Computed values

α-phase Al<sub>2</sub>O<sub>3</sub>(0001) surface after hydroxylation, with an areal density of bridging OH of 15.3 nm⁻², reaction O-H* + O-SiMe2(NMe2)* → (O)2SiMe2* + HNMe2 (later ligand exchange; following O-H* + SiMe2(NMe2)2 → O-SiMe2(NMe2)* + HNMe2; the grafted Si is bonded to one O of the surface), 1.37 nm² cell
functional: rev-vdW-DF2//r2SCAN+rVV10
remark: not checked against measurements
reaction energy to the separated products: 0.47 eV
reaction energy ΔE before by-product desorption, products adsorbed: 0.08 eV
desorption energy of the volatile product: 0.39 eV

Si(111), with one H on each top Si atom, etch step (*Si)3Si• + Br2(g) → (*Si)3SiBr + Br(g) (the dangling bond taking Br from Br2), 1.15 nm² cell
functional: HSE06-D3(BJ)//r2SCAN+rVV10 with a ωB97M-V cluster correction
remark: not checked against measurements; without the halogen atom's spin-orbit coupling
reaction energy from separated reactants to separated products: -1.75 eV

reaction Ru(PhEt)* → Ru* + PhEt* on Ru(0001), PhEt: ethylbenzene
functional: r2SCAN+rVV10//rev-vdW-DF2
remark: this method puts whole depositions too far uphill
energy of reaction with all species adsorbed separately: -0.45 eV

clean Cu(111), reaction Ru(tmm)(CO)3 → Ru(tmm)(CO)2* + CO* (Ru(tmm)(CO)3 = tricarbonyl(trimethylenemethane)ruthenium) at a full inhibitor layer of pivalic acid (bound by tBuCOOH → C5H9O2* + ½ H2; 3.4 per nm²), 1.48 nm² cell
functional: r2SCAN+rVV10
remark: not checked against measurements; the inhibitors move aside, over an unknown barrier
reaction energy with the products still adsorbed, referenced to the separated reactants: 0.56 eV

surface reaction Al(CH<sub>3</sub>)ClI(a) → AlClI(a) + CH<sub>3</sub>(a) over Al-terminated TiAl(110) (γ phase)
functional: r2SCAN+rVV10//rev-vdW-DF2
remark: this method puts whole depositions too far uphill; the slab's lower magnetic state isn't used
energy of reaction with all species adsorbed separately: 0.29 eV

clean Mo(110), reaction MoO2Cl2 → MoOCl2* + O* at a full inhibitor layer of 1-hexyne (bound by BuCCH → C6H9* + ½ H2; 5.9 per nm²), 1.54 nm² cell
functional: optB88-vdW//r2SCAN+rVV10
remark: not checked against measurements; the inhibitors move aside, over an unknown barrier
reaction energy with the products still adsorbed, referenced to the separated reactants: -1.19 eV

the reaction HCOOH* → HCO* + OH* on Rh(111) precovered with 9.9 CO per nm², 1.01 nm² cell
functional: RPBE//rev-vdW-DF2
remark: not checked against measurements
energy of reaction with all species adsorbed separately: 1.34 eV

clean Co(0001), reaction Ru(tmm)(CO)3 → Ru(tmm)(CO)2* + CO* (Ru(tmm)(CO)3 = tricarbonyl(trimethylenemethane)ruthenium) at a full inhibitor layer of acetylacetone (enol) (bound by Hacac → C5H7O2* + ½ H2; 2.7 per nm²), less one molecule per cell,, 1.47 nm² cell
functional: optB88-vdW//r2SCAN+rVV10
remark: not checked against measurements
reaction energy with the products still adsorbed, referenced to the separated reactants: -1.73 eV

surface reaction Al(N(CH<sub>3</sub>)<sub>2</sub>)(C<sub>2</sub>H<sub>5</sub>)(ads) → Al(C<sub>2</sub>H<sub>5</sub>)(ads) + N(CH<sub>3</sub>)<sub>2</sub>(ads) on Al<sub>3</sub>Sc(111), Al/Sc-terminated
functional: optB88-vdW//rev-vdW-DF2
remark: this method puts whole depositions too far uphill
energy of reaction with all species adsorbed separately: 0.40 eV

decomposition SiHCl<sub>2</sub>* → SiHCl* + Cl* over MnP-structured RhSi (011), Si termination, axes b < a < c
functional: RPBE//rev-vdW-DF2
remark: not checked against measurements
energy of reaction with all species adsorbed separately: -0.35 eV

amorphous hydrogenated silicon nitride (SiN:H) with 20 atomic percent hydrogen (simulation cell Si<sub>44</sub>N<sub>62</sub>H<sub>26</sub>), reaction Si-H + HBr → Si-Br + H2 of one molecule with one Si-H bond, at one 1.47 Å bond picked for a low transition state, with the attacked Si bonded to 1 H and 3 N, and the leaving H to 1 Si
functional: rev-vdW-DF2 on r2SCAN+rVV10 geometries
remark: the same calculation in r2SCAN+rVV10 missed its lab check on reaction energies; the glass is a bond-switching model; the molecule splits at another bond first
net reaction energy (zero at infinitely separated molecule and glass, byproduct evolved as free gas, exothermic negative): -0.01 eV

reaction H2* + Cl* → HCl* + H* on Si-terminated hexagonal MoSi2(10-11)
functional: r2SCAN+rVV10//rev-vdW-DF2
remark: not checked against measurements
energy of reaction with all species adsorbed separately: 0.69 eV

amorphous Ta<sub>2</sub>O<sub>5</sub> with 4.7 OH/nm², reaction [C6H6N]* + HfCl4 → Cl* + [C6H6N]HfCl3 at a full inhibitor layer of aniline (bound by aniline + OH* → C6H6N* + H2O; 3.9 per nm²), less one molecule per cell,, 1.27 nm² cell
functional: rev-vdW-DF2//r2SCAN+rVV10
remark: not checked against measurements; in the adsorbed product the ligand only bridges to the surface; one patch of a glass that a learned potential made; the slab has a lower form
reaction energy with the products still adsorbed, referenced to the separated reactants: -0.66 eV

amorphous SiO<sub>2</sub> with 4.1 OH/nm², reaction O-H* + SiH4 → O-SiH3* + H2, 1.45 nm² cell
functional: optB88-vdW//r2SCAN+rVV10
remark: not checked against measurements; one patch of a glass that a learned potential made; the slab has a lower form
reaction energy with the products still adsorbed, referenced to the separated reactants: -1.02 eV
reaction energy from the separated reactants to the separated products: -0.98 eV
ΔE<sub>des</sub> (gaseous product): 0.04 eV

the reaction WBr5* + SiCl3* → WBr4* + SiBrCl3* on Si-terminated tetragonal WSi2(112)
functional: rev-vdW-DF2
remark: this method puts whole depositions too far uphill; the surface itself rearranges
energy of reaction with all species adsorbed separately: 0.96 eV

reaction Ti(CH3CH(CH3)O)3* → Ti(CH3CH(CH3)O)2* + CH3CH(CH3)O* on Si-terminated C49-TiSi2(021) (axes a < c < b)
functional: RPBE//rev-vdW-DF2
remark: this method puts whole depositions too far uphill; the surface itself rearranges
energy of reaction with all species adsorbed separately: -0.32 eV